Calculated properties

Q: What does r²SCAN give for Mg₃TaO₅ in Pmma?
A: The volume is 11 Å³ per atom.